Computed values

| formula | symmetry | functional | net magnetization [Bohr magnetons per atom] | experiment |
|---|---|---|---|---|
| FeNi | Pmmn | DFT-PBEsol | 1.55 | Fe0.5Ni0.5 (alloy, Fm-3m): saturation moment per atom = 1.56 μB (single crystal, 300 K, disordered, volume magnetization) |